| compound | space group | case | method | remark | result |
|---|---|---|---|---|---|
| low-density non-crystalline InGaZnO4 (mass density 5.24 g/cm³) | - | O atom (neighbours Ga at 1.85 Å (which has 4 O), Ga at 1.93 Å (5 O), Zn at 2.12 Å (4 O), In at 2.25 Å (6 O); 3.6 Å from the defect) at an O vacancy (charge 0; the missing O was bonded to 2 In and 1 Ga; nearest metals In at 1.7 Å, In at 1.8 Å, Ga at 2.2 Å, Ga at 2.9 Å and In at 3.4 Å) | r²SCAN | such values missed their lab check; a learned potential made the glass; the sign means little, as η is near 1 | oxygen-17 quadrupolar coupling C_Q 2.98 MHz; quadrupolar asymmetry 0.99 |
| 4H-SiC | P6_3mc, no. 186 | B_Si-B_Si complex, 4H polytype, charge -1, spin 1/2, on the hexagonal site of Si and the hexagonal site of Si, about C1 symmetry, nucleus: B with 3 C at 1.65 to 1.66 Å, part of the defect, 2.5 Å from the atom with the most spin | PBEsol on HSE06 geometries | - | a_iso(¹¹B) 2.06 MHz; A_dip(¹¹B) (A∥ = A_iso + 2A_dip) 3.06 MHz; ¹¹B quadrupolar coupling constant C_Q 3.38 MHz; net spin within the atom's Voronoi cell 0.047 electrons |
| reaction Cu(acac)2* → Cu(acac)* + acac* on Al-terminated θ-CuAl2(001) precovered with 15.9 Al per nm² | - | 1.83 nm² cell, acac: acetylacetonate | optB88-vdW//rev-vdW-DF2 | the same calculation in rev-vdW-DF2 missed its lab check on clean surfaces' barriers; the saddle is mainly another motion than the bond's breaking | E_TS − E(gas-phase reactant) -4.52 eV |
| polar orthorhombic (Pca21) Hf0.5Zr0.5O2 with Sr on 6.25% of the cation sites and compensating vacancies on 3.12% of the O sites | - | (111) film, 0% biaxial strain, one Hf15Zr15Sr2O62 SQS | LDA | not checked against measurements | mean static relative permittivity at constant strain 23.1; static dielectric constant normal to the film at fixed strain 23.8; ε_∞ (mean) 5.20; static relative permittivity ε_r along the long axis a at constant strain 20.5; ε_22^S (static) 23.6; static relative permittivity ε_r along the polar c-axis at constant strain 25.1 |
| CO on O-precovered Rh(111) (4.0 O/nm²) | - | lateral cell area: 1.01 nm² | RPBE//rev-vdW-DF2 | the same calculation in rev-vdW-DF2 missed its lab check on clean surfaces; the search may have missed a lower arrangement of the layer | surface binding energy of the adsorbate, E_b (negative if bound) -1.48 eV; E_ads − E_ads(clean surface), positive if weaker 0.10 eV |
| Si(100)-2×1 surface saturated with H–Si–Si–OH dimers, all oriented the same way within a row | - | C atom (in C6H10; bonded to 2 C, and to Si of the surface; one of 2 alike) of reacted 3-hexyne (inserted into a surface Si-Si bond), at a coverage of 0.85/nm² | PBEsol ΔSCF on r2SCAN+rVV10 geometries | not checked against measurements; other products may be lower | core-level C 1s binding-energy shift (relative to C bonded to 2 C in gaseous hexyne) -1.65 eV |
| a shorted capacitor of tetragonal (P4mm) BaTiO3 (001) between SrO-ended SrRuO3(001) electrodes | - | 25 cation planes thick, ending in TiO2, cubic perovskite SrRuO3 strained to fit the film, abrupt single-domain model | PBEsol with a finer k-mesh on r2SCAN+rVV10 geometries | the same calculation in HSE06 missed its lab check; a band edge is near the Fermi level in r2SCAN+rVV10, so carriers may spill into the film | electron SBH at the interface on the tail side of the polarization vector 0.89 eV; n-type Schottky barrier with polarisation pointing towards the interface 0.08 eV; depth of the valence-band maximum below the electrode Fermi level (P away from the interface) 0.92 eV; hole barrier Φ_h at the interface with positive bound polarization charge 1.73 eV |
| α-cristobalite SiO2(101) with 4.9 single silanols per nm² | - | reaction O-SiHCl2* + NH2 → O-SiCl2* + NH3 (hydrogen abstraction by a radical; following O-H* + SiHCl3 → O-SiHCl2* + HCl; the grafted Si is bonded to one O of the surface), 1.63 nm² cell | r2SCAN+rVV10 | not checked against measurements; no other adsorption site was searched | binding energy of the reactant to the surface (negative if bound) -0.05 eV |
| the gas-phase dissociative electron attachment e⁻ + B(SiCl3)Cl2 → BCl2⁻ + SiCl3 | - | - | ωB97M-V//ωB97X-D3(BJ) | not checked against measurements | thermodynamic threshold energy at 0 K 2.39 eV |
| a-In–Ga–Zn–O with cation ratio In:Ga:Zn = 3:1:2 | - | O atom (bonded to 3 In and 1 Zn; 3.05 Å from the defect) at interstitial H (charge -1; as H on metal; nearest metals Zn at 1.7 Å, In at 1.9 Å, Ga at 2.4 Å, Zn at 3.2 Å and In at 3.3 Å) | LAK on r2SCAN geometries | such values missed their lab check; a learned potential made the glass; usually not the lowest form at this charge | oxygen-17 quadrupolar coupling C_Q -1.71 MHz |
| Co | Fm-3m, no. 225 | self-supporting film (orientation (111), thickness 1 nm), 5 monolayers, 300 K, transport along [1-21] | RPBE on rescaled PBEsol geometries | not checked against measurements; a lower magnetic state may have been missed | width-normalized ballistic conductance 16.3 G₀/nm; G_ballistic/A 1.24 ×10¹⁵ S/m²; ballistic conductance per unit area relative to bulk 0.775; electrical conductivity normalized to the bulk value for the same constant relaxation time 0.804; ratio of majority-spin to total ballistic conductance 40 % |
| the gas-phase ligand exchange NbBr5 + SiH2Cl2 → NbBr4Cl + SiH2BrCl | - | - | CCSD(T)//ωB97X-D3(BJ) | not checked against measurements | enthalpy of reaction at 298 K 7.1 kJ mol⁻¹ |
| L12 Cu3Au | - | r²SCAN geometry | PBEsol | - | areal ballistic conductance for transport normal to the (001) plane 0.761 ×10¹⁵ S/m²; areal ballistic conductance for transport normal to the (110) plane 0.809 ×10¹⁵ S/m²; areal ballistic conductance for transport normal to the (111) plane 0.807 ×10¹⁵ S/m² |
| gas-phase reaction RhF5 → RhF4 + F | - | - | r2SCAN-D4//PBE0-D3(BJ) | not checked against measurements | reaction enthalpy at 298 K 182.3 kJ mol⁻¹ |
| excess Cu atom in non-crystalline As2Se3 | - | charge 0 e, most stable site in each amorphous cell, cell-averaged | r²SCAN | not checked against measurements; a learned potential made the glass; the guest binds to a flaw of the glass in some cells | heat of solution relative to bulk Cu 0.08 eV; solution energy with a gas-phase Cu atom as reference -3.82 eV |
| isolated neutral Mg–Cu diatomic system | - | lowest-energy electronic solution found | scalar-relativistic r2SCAN | - | highest occupied one-electron energy level at an internuclear separation of 0.45 Å -3.72 eV; highest occupied one-electron energy level at an internuclear separation of 0.5 Å -4.38 eV; highest occupied one-electron energy level at an internuclear separation of 0.6 Å -5.02 eV; highest occupied one-electron energy level at an internuclear separation of 0.7 Å -4.59 eV; highest occupied one-electron energy level at an internuclear separation of 0.8 Å -4.52 eV; highest occupied one-electron energy level at an internuclear separation of 0.9 Å -4.13 eV |
| GaCl3 adsorbed on β-Si3N4(0001) with 6.0 NH2 and 6.0 NH per nm² | - | coverage 0.67 per nm², intact | r2SCAN+rVV10 | not checked against measurements; counts from the monomer, though the vapour can be largely dimers | adsorption energy, negative when adsorption is favourable -2.10 eV |
| AlN(10-10), with one OH on each top Al and one H on each top N, after adsorbing 6.5 HCl per nm² | - | removal of one surface atom as AlCl3(g), A = 0.93 nm² per surface cell | RPBE//r2SCAN+rVV10 | not checked against measurements; a rebuilt layer, which a real surface needn't reach; an upper bound; the starting surface has a lower form | lowest removal energy found among the sites, with any ligands supplied by the surface 3.98 eV |
| SiO2 on Si(001) (model 2) | - | O atom (bonded to 2 Si at 1.59 to 1.60 Å with an angle of 168°; 1.5 Å from the defect's centre; 0.3 Å into the amorphous SiO2 from the interface) at a regular Si-Si bond with added H and Cl (charge 0; 1.0 Å into the Si from the interface) in a stack | HSE06 ΔSCF | atoms' shifts narrowly missed their lab check; one small model of the interface | change in the same atom's O 1s binding energy on introducing the defect 0.43 eV |
| Al(N(CH3)2)2I* → Al(N(CH3)2)I* + N(CH3)2* on the Al/Sc-terminated Al3Sc(111) surface | - | - | r2SCAN+rVV10//rev-vdW-DF2 | this method puts whole depositions too far uphill | surface reaction energy ΔE, each adsorbate in its own cell 0.12 eV |
| β-Ga2O3 | C2/m, no. 12 | Te_O, at the O site with 3 Ga neighbors (average distance 1.91 Å), spin moment 0 μB in the +6 charge state and 1 μB in the +5 charge state, with the +6 charge state in a metastable structure | HISS | it has rearranged away from the named sites; the same atoms are lower as another defect; one charge is never the lowest (negative U); an unsure charge correction; such barriers missed their lab check, and real ones can be far lower | activation barrier for capture of an electron at charge +6, Marcus model 0.15 eV |
| the reaction AlH(CH3)2F* → AlH(CH3)2* + F* on Al-terminated Al3Ta(110) | - | - | r2SCAN+rVV10//rev-vdW-DF2 | this method puts whole depositions too far uphill | surface reaction energy ΔE, each adsorbate in its own cell 0.13 eV |
| tetragonal (P42/nmc) HfO2 with Mg on 9.38% of the cation sites and compensating vacancies on 4.69% of the O sites | - | stress-free, one quasi-random Hf29Mg3O61 cell | r2SCAN+rVV10 | the tetragonal cell is distorted, and is tetragonal only on average; nearer to cubic than to tetragonal | mass density ρ 9.903 g/cm3; effective polar phonon frequency 268 1/cm |
| Ca/Hf co-substituted wurtzite GaN with cation-site fractions of 8.33% Ca and 8.33% Hf | - | (0001) film, +2% biaxial strain, one Ga40Ca4Hf4N48 SQS | LDA | not checked against measurements | thickness-mode electromechanical coupling coefficient kt² 7.4 % |
| wurtzite GaN | - | O_N, most stable configuration of each charge state | DD-r2SCAN | not checked against measurements | V_rel (q = +1, E_F = VBM) 0.5 Å^3; V_rel (q = +1, E_F = CBM) 6.6 Å^3; linear strain dependence of the formation energy under in-plane biaxial tension on (001), defect charge +1, Fermi level pinned at the valence band edge -44 meV/%; formation energy strain slope, uniaxial tension ∥ [100], q = +1, E_F − E_VBM = 0 -15 meV/% |
| LiRh2Ge | Fm-3m | - | r²SCAN | - | lattice parameter a 5.860 Å |
| Mg3Pt | P6_3/mmc, no. 194 | r²SCAN geometry | r2SCAN + SOC | - | average carrier speed at the Fermi level 7.52 ×10⁵ m/s |
| gas-phase reaction Ni(Me-amd)2 → NiH(Me-amd) + CH3NC(CH3)NCH2 | - | Me-amd: N,N'-dimethylacetamidinate | rev-vdW-DF2//PBE0-D3(BJ) | not checked against measurements; a ground state's spin is unsure | reaction enthalpy at 298 K 308.4 kJ mol⁻¹ |
| PdBi2 | I4/mmm | - | PBEsol + Boltzmann transport with electron-phonon scattering | the same calculation in r2SCAN missed its lab check on Hall coefficients for a constant mean free path; without dispersion, so weakly bound layers or chains may lie too far apart; the lattice has imaginary phonons at 295 K in one or more functionals | initial slope dρ_H/dB of the ordinary Hall resistivity for B ∥ a at 295 K (negative if electron-like) -0.509 ×10⁻¹⁰ m³/C; 295 K low-field ordinary Hall coefficient (B along c, electrons negative, holes positive) -1.72 ×10⁻¹⁰ m³/C; orientation-averaged normal Hall coefficient at 295 K (low field, negative for n-type conduction) -0.913 ×10⁻¹⁰ m³/C; μ_Hall (295 K, e-ph scattering only, from direction-averaged quantities) 3.7 cm² V⁻¹ s⁻¹ |
| single Rh atom on freestanding 1T-HfS2 monolayer with one S vacancy in the top S layer | - | adsorbed from below | r2SCAN+rVV10 | this method missed its lab check | z − z_mid, with z_mid the mid-plane of the sheet -1.46 Å |
| perovskite CaTiO3 | - | (001) film at +1% biaxial strain, space group P1, pseudocubic axes a ≤ b | r2SCAN+rVV10 | not checked against measurements; functionals disagree on how polar it is | mean Ti polar displacement along the a axis 0.056 Å; polar displacement parallel to b averaged over titanium sites 0.049 Å; mean polar displacement Δ_Ti along c 0.002 Å |
| gas-phase dissociation GaMe2(NSi2H6) → GaMe2 + NSi2H6 | - | - | PBE0-D3(BJ)//ωB97X-D3(BJ) | not checked against measurements | bond dissociation energy (BDE) at 0 K 4.16 eV |